Simulation summary

At the harmonic transition-state theory on RPBE//rev-vdW-DF2 level, the reaction HI* → H* + I* on Rh(111) precovered with 11.9 F per nm² (1.01 nm² cell) (remark: an adsorbed state may be short-lived; no saddle, as the path falls straight to the products; the reactant is unbound in this method, so this means little) shows a log10 of the forward rate coefficient in s⁻¹ at 200 °C of 12.1, a log10 of the forward rate coefficient in s⁻¹ at 300 °C of 12.1 and a log10 of the forward rate coefficient in s⁻¹ at 400 °C of 12.0. At the harmonic transition-state theory on rev-vdW-DF2 level, the Ru(CHD)* → Ru* + CHD* step on Ru(10-11) (chd: 1,3-cyclohexadiene) (remark: this method missed its lab check on barriers; an adsorbate's ring lies on the surface, and has nearly left its metal; DFT didn't follow the whole path) shows a log10 of the forward rate coefficient in s⁻¹ at 200 °C of 0.6, a log10 of the forward rate coefficient in s⁻¹ at 300 °C of 2.7 and a log10 of the forward rate coefficient in s⁻¹ at 400 °C of 4.2. According to harmonic transition-state theory on r2SCAN+rVV10//rev-vdW-DF2, the reaction ScCp2Cl* → Sc(cyclo[CCHCHCHCH])CpCl* + H* on Al/Sc-terminated Al3Sc(111) precovered with 3.4 CH3CH(CH2)CH3 per nm² (in-plane cell area 2.03 nm²) (remark: the same calculation in rev-vdW-DF2 missed its lab check on clean surfaces' barriers; may be too fast, as any rise to the separated fragments isn't counted) has a log10 of the forward rate coefficient in s⁻¹ at 200 °C of -4.1, a log10 of the forward rate coefficient in s⁻¹ at 300 °C of -1.3, a log10 of the forward rate coefficient in s⁻¹ at 400 °C of 0.7 and a log10(sr) at 300 °C, with sr the reactive sticking coefficient without blocking by the layer of -14.1. According to harmonic transition-state theory on r2SCAN+rVV10//rev-vdW-DF2, the CH3OH* → CH3O* + H* step on an Ir(111) slab with 2.5 Me-amd per nm² already adsorbed (1.61 nm² cell, Me-amd: N,N'-dimethylacetamidinate) (remark: the same calculation in rev-vdW-DF2 missed its lab check on clean surfaces' barriers) has a log10 of the forward rate coefficient in s⁻¹ at 200 °C of 6.6, a log10 of the forward rate coefficient in s⁻¹ at 300 °C of 7.4, a log10 of the forward rate coefficient in s⁻¹ at 400 °C of 8.0 and a base-10 logarithm of the per-site reverse rate constant in s⁻¹ at 300 °C and unit coverages of 7.7.